Calculated properties

* Ni-doped Σ13 (510)[001] symmetric tilt grain boundary in fcc Cu, preferred segregation site, areal solute density 1/0.98 nm⁻²: DFT-r2SCAN closest Ni-Cu separation at the solute atom 2.43 angstrom, net Bader charge of the Ni solute -0.07 e, Ni solute Voronoi volume 11.2 Å3